First-principles data

At the r²SCAN on HSE06 geometries level, the Si self-interstitial in β-silicon nitride (charge +3, spin 1/2, about Cs symmetry, nucleus: N with 4 Si at 1.81 to 1.90 Å, 4.07 Å from the atom with the most spin) shows a ¹⁴N nuclear quadrupole coupling constant of -0.68 MHz and a Voronoi spin population of the atom of 0.004 electrons.

At the DD-PBE0 on HSE06 geometries level, the complex formed by Fe substituting for Ga and a Ga monovacancy in gallium nitride (GaN) (charge -2, spin 3, about C1 symmetry, nucleus: N with 1 Fe at 1.84 Å and 2 Ga at 1.86 to 1.87 Å, 1.84 Å from the atom with the most spin) (remark: the sign means little, as η is near 1) shows a ¹⁴N nuclear quadrupole coupling constant of 1.17 MHz.